{"formula": "C8H24F6N2Tc", "sg": "R-3, #148", "xc": "r2SCAN+rVV10", "Bader volume averaged over N sites [Å³]": 7.3, "Bader volume averaged over H sites [Å³]": 5.5, "Bader volume averaged over Tc sites [Å³]": 10.4, "Bader volume averaged over C sites [Å³]": 9.5, "Bader volume averaged over F sites [Å³]": 15.2}
{"formula": "Li2MnGeCl6", "sg": "R3, #146", "xc": "r2SCAN+U", "Bader volume averaged over Li sites [Å³]": 3.7, "Bader volume averaged over Mn sites [Å³]": 11.5, "Bader volume averaged over Ge sites [Å³]": 16.5, "Bader volume averaged over Cl sites [Å³]": 29.7}
{"formula": "calcium ferrate(IV)", "sg": "P2_1/c, #14", "xc": "r2SCAN+U", "Bader volume averaged over Ca sites [Å³]": 11.1, "Bader volume averaged over Fe sites [Å³]": 6.7, "Bader volume averaged over O sites [Å³]": 11.9}
{"formula": "Y3IrPt2In2Sn", "sg": "Amm2, #38", "xc": "DFT (r2SCAN)", "Bader volume averaged over Y sites [Å³]": 15.2, "Bader volume averaged over Ir sites [Å³]": 25.2, "Bader volume averaged over Pt sites [Å³]": 29.1, "Bader volume averaged over In sites [Å³]": 21.2, "Bader volume averaged over Sn sites [Å³]": 22.3}
{"formula": "CaN2", "sg": "I4/mmm", "xc": "DFT (r2SCAN)", "Bader volume averaged over Ca sites [Å³]": 11.8, "Bader volume averaged over N sites [Å³]": 13.4}
{"formula": "Ba8Bi3AsBr4", "sg": "R-3m", "xc": "r2SCAN+rVV10", "Bader volume averaged over Ba sites [Å³]": 31.4, "Bader volume averaged over Bi sites [Å³]": 60.0, "Bader volume averaged over As sites [Å³]": 50.5, "Bader volume averaged over Br sites [Å³]": 45.0}
{"formula": "CsSrScBr6", "sg": "P-31c, #163", "xc": "r2SCAN+rVV10", "Bader volume averaged over Cs sites [Å³]": 40.3, "Bader volume averaged over Sr sites [Å³]": 19.7, "Bader volume averaged over Sc sites [Å³]": 10.4, "Bader volume averaged over Br sites [Å³]": 43.3}
{"formula": "Sc5RhZn4", "sg": "P4/mmm", "xc": "DFT (r2SCAN)", "Bader volume averaged over Sc sites [Å³]": 11.8, "Bader volume averaged over Rh sites [Å³]": 25.4, "Bader volume averaged over Zn sites [Å³]": 24.1}
{"formula": "KPdRhF6", "sg": "Imma, #74", "xc": "DFT (r2SCAN)", "Bader volume averaged over K sites [Å³]": 24.5, "Bader volume averaged over Pd sites [Å³]": 15.1, "Bader volume averaged over Rh sites [Å³]": 12.2, "Bader volume averaged over F sites [Å³]": 15.0}
{"formula": "CsPbPaS4", "sg": "Imma, #74", "xc": "r2SCAN+rVV10", "Bader volume averaged over Cs sites [Å³]": 37.6, "Bader volume averaged over Pb sites [Å³]": 27.4, "Bader volume averaged over Pa sites [Å³]": 19.2, "Bader volume averaged over S sites [Å³]": 33.6}
{"formula": "LaYPd2Ga2", "sg": "P-3m1, #164", "xc": "DFT (r2SCAN)", "Bader volume averaged over La sites [Å³]": 23.0, "Bader volume averaged over Y sites [Å³]": 15.0, "Bader volume averaged over Pd sites [Å³]": 25.0, "Bader volume averaged over Ga sites [Å³]": 20.0}
{"formula": "Sr4SiP4", "sg": "P-43n, #218", "xc": "r2SCAN+rVV10", "Bader volume averaged over Sr sites [Å³]": 20.0, "Bader volume averaged over Si sites [Å³]": 9.0, "Bader volume averaged over P sites [Å³]": 37.4}
{"formula": "La2Ni4Sb3As", "sg": "P-4m2, #115", "xc": "DFT (r2SCAN)", "Bader volume averaged over La sites [Å³]": 21.7, "Bader volume averaged over Ni sites [Å³]": 14.8, "Bader volume averaged over Sb sites [Å³]": 24.0, "Bader volume averaged over As sites [Å³]": 20.4}
{"formula": "Li2AgNbS4", "sg": "Pmn2_1, #31", "xc": "DFT (r2SCAN)", "Bader volume averaged over Li sites [Å³]": 3.8, "Bader volume averaged over Ag sites [Å³]": 22.3, "Bader volume averaged over Nb sites [Å³]": 14.5, "Bader volume averaged over S sites [Å³]": 33.5}
{"formula": "Sc2PdGa8", "sg": "P4/mmm", "xc": "DFT (r2SCAN)", "Bader volume averaged over Sc sites [Å³]": 11.3, "Bader volume averaged over Pd sites [Å³]": 19.1, "Bader volume averaged over Ga sites [Å³]": 18.2}
{"formula": "Mg2AgIn", "sg": "Pmm2, #25", "xc": "DFT (r2SCAN)", "Bader volume averaged over Mg sites [Å³]": 7.1, "Bader volume averaged over Ag sites [Å³]": 31.6, "Bader volume averaged over In sites [Å³]": 34.9}